HSE06 + spin-orbit coupling gives electrons in Sr4Nb2O9 (P63/m) a thermopower at 900 K for a doping level of 1e+18 cm⁻³ of -749 μV K⁻¹, a thermopower at 900 K for a doping level of 1e+19 cm⁻³ of -550 μV K⁻¹, a thermopower at 900 K for a doping level of 1e+20 cm⁻³ of -353 μV K⁻¹ and a thermopower at 900 K for a doping level of 1e+21 cm⁻³ of -159 μV K⁻¹.

HSE06 + spin-orbit coupling gives holes in the valence band of β-Na₂ThF₆ a thermopower at 900 K for a doping level of 1e+18 cm⁻³ of 845 μV K⁻¹, a thermopower at 900 K for a doping level of 1e+19 cm⁻³ of 647 μV K⁻¹, a thermopower at 900 K for a doping level of 1e+20 cm⁻³ of 449 μV K⁻¹ and a thermopower at 900 K for a doping level of 1e+21 cm⁻³ of 250 μV K⁻¹.

r2SCAN + spin-orbit coupling gives electrons in ThNBr (P4/nmm) a thermopower at 900 K for a doping level of 1e+18 cm⁻³ of -596 μV K⁻¹, a thermopower at 900 K for a doping level of 1e+19 cm⁻³ of -398 μV K⁻¹, a thermopower at 900 K for a doping level of 1e+20 cm⁻³ of -208 μV K⁻¹ and a thermopower at 900 K for a doping level of 1e+21 cm⁻³ of -60 μV K⁻¹.

r2SCAN + spin-orbit coupling predicts that free carriers (electrons) in Ba₂HfTe₂S₂ (I4/mmm) (remark: The undoped crystal's own electrons and holes change the coefficient by 10 μV/K or more up to 10¹⁹ per cm³ at 600 K and up to 10¹⁹ at 900 K, and the second set's often at heavier doping and lower temperature too. Those values hang on the gap, and on giving electrons and holes the same relaxation time. r2SCAN usually makes a gap too narrow. HSE06 gives these bands a gap of 0.56 eV) has a thermopower at 900 K for a doping level of 1e+18 cm⁻³ of -87 μV K⁻¹, a thermopower at 900 K for a doping level of 1e+19 cm⁻³ of -153 μV K⁻¹ and a thermopower at 900 K for a doping level of 1e+20 cm⁻³ of -145 μV K⁻¹.

HSE06 + spin-orbit coupling predicts that electrons in SrAg2Se2 (P-3m1) has a thermopower at 900 K for a doping level of 1e+18 cm⁻³ of -402 μV K⁻¹, a thermopower at 900 K for a doping level of 1e+19 cm⁻³ of -213 μV K⁻¹ and a thermopower at 900 K for a doping level of 1e+20 cm⁻³ of -76 μV K⁻¹.

HSE06 + spin-orbit coupling predicts that holes in the valence band of LaPdSbO₆ (P-31c) (remark: The holes are so heavy that they may hop rather than move in bands, which the calculation assumes) has a thermopower at 900 K for a doping level of 1e+18 cm⁻³ of 870 μV K⁻¹, a thermopower at 900 K for a doping level of 1e+19 cm⁻³ of 672 μV K⁻¹, a thermopower at 900 K for a doping level of 1e+20 cm⁻³ of 474 μV K⁻¹ and a thermopower at 900 K for a doping level of 1e+21 cm⁻³ of 274 μV K⁻¹.

HSE06 + spin-orbit coupling gives holes in the valence band of Sr₂ScAlS₅ (Cmc2₁) a thermopower at 900 K for a doping level of 1e+18 cm⁻³ of 749 μV K⁻¹, a thermopower at 900 K for a doping level of 1e+19 cm⁻³ of 551 μV K⁻¹, a thermopower at 900 K for a doping level of 1e+20 cm⁻³ of 356 μV K⁻¹ and a thermopower at 900 K for a doping level of 1e+21 cm⁻³ of 178 μV K⁻¹.

r2SCAN + spin-orbit coupling predicts that free carriers (electrons) in LT-dimagnesium nickel tetrahydride has a thermopower at 900 K for a doping level of 1e+18 cm⁻³ of -707 μV K⁻¹, a thermopower at 900 K for a doping level of 1e+19 cm⁻³ of -509 μV K⁻¹, a thermopower at 900 K for a doping level of 1e+20 cm⁻³ of -314 μV K⁻¹ and a thermopower at 900 K for a doping level of 1e+21 cm⁻³ of -145 μV K⁻¹.

r2SCAN + spin-orbit coupling predicts that holes in the valence band of Au₄SnP₁₀ (R3m) (remark: The undoped crystal's own electrons and holes change the coefficient by 10 μV/K or more up to 10²⁰ per cm³ at 300 K, up to 10²⁰ at 600 K and up to 10²¹ at 900 K, and the second set's often at heavier doping and lower temperature too. Those values, of which some even have their sign reversed, hang on the overlap, and on giving electrons and holes the same relaxation time. r2SCAN can close a real gap. HSE06 gives these bands no gap) has a thermopower at 900 K for a doping level of 1e+18 cm⁻³ of -18 μV K⁻¹, a thermopower at 900 K for a doping level of 1e+19 cm⁻³ of -16 μV K⁻¹, a thermopower at 900 K for a doping level of 1e+20 cm⁻³ of 1 μV K⁻¹ and a thermopower at 900 K for a doping level of 1e+21 cm⁻³ of 62 μV K⁻¹.

HSE06 + spin-orbit coupling predicts that electrons in Na2UTeO7 (Ama2) (remark: The electrons are so heavy that they may hop rather than move in bands, which the calculation assumes) has a thermopower at 900 K for a doping level of 1e+18 cm⁻³ of -817 μV K⁻¹, a thermopower at 900 K for a doping level of 1e+19 cm⁻³ of -618 μV K⁻¹, a thermopower at 900 K for a doping level of 1e+20 cm⁻³ of -420 μV K⁻¹ and a thermopower at 900 K for a doping level of 1e+21 cm⁻³ of -220 μV K⁻¹.

HSE06 + spin-orbit coupling predicts that free carriers (electrons) in Sr₅Si₃ (I4/mcm) has a thermopower at 900 K for a doping level of 1e+18 cm⁻³ of 1 μV K⁻¹, a thermopower at 900 K for a doping level of 1e+19 cm⁻³ of 0 μV K⁻¹, a thermopower at 900 K for a doping level of 1e+20 cm⁻³ of -13 μV K⁻¹ and a thermopower at 900 K for a doping level of 1e+21 cm⁻³ of -61 μV K⁻¹.

r2SCAN + spin-orbit coupling predicts that holes in the valence band of K₃NaW₂O₈ (C2/c) (remark: The holes are so heavy that they may hop rather than move in bands, which the calculation assumes) has a thermopower at 900 K for a doping level of 1e+18 cm⁻³ of 893 μV K⁻¹, a thermopower at 900 K for a doping level of 1e+19 cm⁻³ of 695 μV K⁻¹, a thermopower at 900 K for a doping level of 1e+20 cm⁻³ of 496 μV K⁻¹ and a thermopower at 900 K for a doping level of 1e+21 cm⁻³ of 297 μV K⁻¹.

HSE06 + spin-orbit coupling gives holes in Ca2SeS (R-3m) a thermopower at 900 K for a doping level of 1e+18 cm⁻³ of 643 μV K⁻¹, a thermopower at 900 K for a doping level of 1e+19 cm⁻³ of 446 μV K⁻¹, a thermopower at 900 K for a doping level of 1e+20 cm⁻³ of 258 μV K⁻¹ and a thermopower at 900 K for a doping level of 1e+21 cm⁻³ of 114 μV K⁻¹.

HSE06 + spin-orbit coupling predicts that free carriers (electrons) in CaP₇ (P2₁/c) has a thermopower at 900 K for a doping level of 1e+18 cm⁻³ of -658 μV K⁻¹, a thermopower at 900 K for a doping level of 1e+19 cm⁻³ of -460 μV K⁻¹, a thermopower at 900 K for a doping level of 1e+20 cm⁻³ of -267 μV K⁻¹ and a thermopower at 900 K for a doping level of 1e+21 cm⁻³ of -106 μV K⁻¹.

r2SCAN + spin-orbit coupling gives free carriers (electrons) in BaSrHf₂O₆ (I-42m) a thermopower at 900 K for a doping level of 1e+18 cm⁻³ of -669 μV K⁻¹, a thermopower at 900 K for a doping level of 1e+19 cm⁻³ of -471 μV K⁻¹, a thermopower at 900 K for a doping level of 1e+20 cm⁻³ of -280 μV K⁻¹ and a thermopower at 900 K for a doping level of 1e+21 cm⁻³ of -127 μV K⁻¹.

r2SCAN + spin-orbit coupling predicts that holes in the valence band of MgBe₂Te₃ (Cc) has a thermopower at 900 K for a doping level of 1e+18 cm⁻³ of 634 μV K⁻¹, a thermopower at 900 K for a doping level of 1e+19 cm⁻³ of 436 μV K⁻¹, a thermopower at 900 K for a doping level of 1e+20 cm⁻³ of 246 μV K⁻¹ and a thermopower at 900 K for a doping level of 1e+21 cm⁻³ of 93 μV K⁻¹.

r2SCAN + spin-orbit coupling gives free carriers (electrons) in BaGaAlS₄ (P4/nbm) a thermopower at 900 K for a doping level of 1e+18 cm⁻³ of -531 μV K⁻¹, a thermopower at 900 K for a doping level of 1e+19 cm⁻³ of -335 μV K⁻¹ and a thermopower at 900 K for a doping level of 1e+20 cm⁻³ of -160 μV K⁻¹.

HSE06 + spin-orbit coupling gives free carriers (electrons) in BT2 (BaTi₂O₅) (C2) a thermopower at 900 K for a doping level of 1e+18 cm⁻³ of -661 μV K⁻¹, a thermopower at 900 K for a doping level of 1e+19 cm⁻³ of -463 μV K⁻¹, a thermopower at 900 K for a doping level of 1e+20 cm⁻³ of -268 μV K⁻¹ and a thermopower at 900 K for a doping level of 1e+21 cm⁻³ of -101 μV K⁻¹.

r2SCAN + spin-orbit coupling gives holes in the valence band of zircon-type holmium vanadate a thermopower at 900 K for a doping level of 1e+18 cm⁻³ of 875 μV K⁻¹, a thermopower at 900 K for a doping level of 1e+19 cm⁻³ of 677 μV K⁻¹, a thermopower at 900 K for a doping level of 1e+20 cm⁻³ of 479 μV K⁻¹ and a thermopower at 900 K for a doping level of 1e+21 cm⁻³ of 284 μV K⁻¹.

r2SCAN + spin-orbit coupling predicts that holes in the valence band of BaSrAs₂ (P-62m) (remark: The undoped crystal's own electrons and holes change the coefficient by 10 μV/K or more up to 10¹⁸ per cm³ at 600 K and up to 10¹⁹ at 900 K, and the second set's often at heavier doping and lower temperature too. Those values, of which some even have their sign reversed, hang on the gap, and on giving electrons and holes the same relaxation time. r2SCAN usually makes a gap too narrow. HSE06 gives these bands a gap of 0.82 eV) has a thermopower at 900 K for a doping level of 1e+18 cm⁻³ of -262 μV K⁻¹, a thermopower at 900 K for a doping level of 1e+19 cm⁻³ of 51 μV K⁻¹, a thermopower at 900 K for a doping level of 1e+20 cm⁻³ of 246 μV K⁻¹ and a thermopower at 900 K for a doping level of 1e+21 cm⁻³ of 102 μV K⁻¹.

r2SCAN + spin-orbit coupling gives free carriers (electrons) in Ba₃Se₂S (Immm) a thermopower at 900 K for a doping level of 1e+18 cm⁻³ of -641 μV K⁻¹, a thermopower at 900 K for a doping level of 1e+19 cm⁻³ of -443 μV K⁻¹, a thermopower at 900 K for a doping level of 1e+20 cm⁻³ of -250 μV K⁻¹ and a thermopower at 900 K for a doping level of 1e+21 cm⁻³ of -92 μV K⁻¹.

r2SCAN + spin-orbit coupling gives holes in the valence band of K₂LiBO₃ (C2) (remark: The holes are so heavy that they may hop rather than move in bands, which the calculation assumes) a thermopower at 900 K for a doping level of 1e+18 cm⁻³ of 840 μV K⁻¹, a thermopower at 900 K for a doping level of 1e+19 cm⁻³ of 641 μV K⁻¹, a thermopower at 900 K for a doping level of 1e+20 cm⁻³ of 442 μV K⁻¹ and a thermopower at 900 K for a doping level of 1e+21 cm⁻³ of 241 μV K⁻¹.

HSE06 + spin-orbit coupling gives electrons in cubic perovskite RbPbCl3 (Pm-3m) a thermopower at 900 K for a doping level of 1e+18 cm⁻³ of -439 μV K⁻¹, a thermopower at 900 K for a doping level of 1e+19 cm⁻³ of -248 μV K⁻¹ and a thermopower at 900 K for a doping level of 1e+20 cm⁻³ of -103 μV K⁻¹.

r2SCAN + spin-orbit coupling gives holes in the valence band of Ag₃Sc₃TiS₈ (R-3m) (remark: The undoped crystal's own electrons and holes change the coefficient by 10 μV/K or more up to 10¹⁹ per cm³ at 900 K, and the second set's often at heavier doping and lower temperature too. Those values hang on the gap, and on giving electrons and holes the same relaxation time. r2SCAN usually makes a gap too narrow. HSE06 gives these bands a gap of 1.61 eV) a thermopower at 900 K for a doping level of 1e+18 cm⁻³ of 432 μV K⁻¹, a thermopower at 900 K for a doping level of 1e+19 cm⁻³ of 517 μV K⁻¹, a thermopower at 900 K for a doping level of 1e+20 cm⁻³ of 347 μV K⁻¹ and a thermopower at 900 K for a doping level of 1e+21 cm⁻³ of 152 μV K⁻¹.

r2SCAN + spin-orbit coupling predicts that electrons in InGeS3 (P-31m) has a thermopower at 900 K for a doping level of 1e+18 cm⁻³ of -443 μV K⁻¹, a thermopower at 900 K for a doping level of 1e+19 cm⁻³ of -251 μV K⁻¹ and a thermopower at 900 K for a doping level of 1e+20 cm⁻³ of -100 μV K⁻¹.

HSE06 + spin-orbit coupling gives free carriers (electrons) in magnesium aluminium oxide spinel (Fd-3m) a thermopower at 900 K for a doping level of 1e+18 cm⁻³ of -515 μV K⁻¹, a thermopower at 900 K for a doping level of 1e+19 cm⁻³ of -319 μV K⁻¹ and a thermopower at 900 K for a doping level of 1e+20 cm⁻³ of -140 μV K⁻¹.

HSE06 + spin-orbit coupling gives free carriers (electrons) in La₂OS₂ (P2₁/c) a thermopower at 900 K for a doping level of 1e+18 cm⁻³ of -764 μV K⁻¹, a thermopower at 900 K for a doping level of 1e+19 cm⁻³ of -565 μV K⁻¹, a thermopower at 900 K for a doping level of 1e+20 cm⁻³ of -367 μV K⁻¹ and a thermopower at 900 K for a doping level of 1e+21 cm⁻³ of -170 μV K⁻¹.

r2SCAN + spin-orbit coupling predicts that holes in the valence band of BaZnSbF (P4/nmm) (remark: The undoped crystal's own electrons and holes change the coefficient by 10 μV/K or more up to 10²⁰ per cm³ at 300 K, up to 10²⁰ at 600 K and up to 10²¹ at 900 K, and the second set's often at heavier doping and lower temperature too. Those values, of which some even have their sign reversed, hang on the gap, and on giving electrons and holes the same relaxation time. r2SCAN can close a real gap) has a thermopower at 900 K for a doping level of 1e+18 cm⁻³ of 4 μV K⁻¹, a thermopower at 900 K for a doping level of 1e+19 cm⁻³ of 5 μV K⁻¹, a thermopower at 900 K for a doping level of 1e+20 cm⁻³ of 20 μV K⁻¹ and a thermopower at 900 K for a doping level of 1e+21 cm⁻³ of 61 μV K⁻¹.

r2SCAN + spin-orbit coupling predicts that free carriers (electrons) in orthorhombic lanthanum lutetium oxide has a thermopower at 900 K for a doping level of 1e+18 cm⁻³ of -811 μV K⁻¹, a thermopower at 900 K for a doping level of 1e+19 cm⁻³ of -613 μV K⁻¹, a thermopower at 900 K for a doping level of 1e+20 cm⁻³ of -415 μV K⁻¹ and a thermopower at 900 K for a doping level of 1e+21 cm⁻³ of -222 μV K⁻¹.

r2SCAN + spin-orbit coupling predicts that holes in the valence band of Mg₄Te₃Se (R3m) has a thermopower at 900 K for a doping level of 1e+18 cm⁻³ of 637 μV K⁻¹, a thermopower at 900 K for a doping level of 1e+19 cm⁻³ of 440 μV K⁻¹, a thermopower at 900 K for a doping level of 1e+20 cm⁻³ of 255 μV K⁻¹ and a thermopower at 900 K for a doping level of 1e+21 cm⁻³ of 127 μV K⁻¹.

HSE06 + spin-orbit coupling gives holes in the valence band of Li₃YBi₂ (P-3m1) a thermopower at 900 K for a doping level of 1e+18 cm⁻³ of -23 μV K⁻¹, a thermopower at 900 K for a doping level of 1e+19 cm⁻³ of -21 μV K⁻¹, a thermopower at 900 K for a doping level of 1e+20 cm⁻³ of 1 μV K⁻¹ and a thermopower at 900 K for a doping level of 1e+21 cm⁻³ of 40 μV K⁻¹.

r2SCAN + spin-orbit coupling gives holes in the valence band of titanite-type CaGe₂O₅ (C2/c) a thermopower at 900 K for a doping level of 1e+18 cm⁻³ of 814 μV K⁻¹, a thermopower at 900 K for a doping level of 1e+19 cm⁻³ of 616 μV K⁻¹, a thermopower at 900 K for a doping level of 1e+20 cm⁻³ of 417 μV K⁻¹ and a thermopower at 900 K for a doping level of 1e+21 cm⁻³ of 219 μV K⁻¹.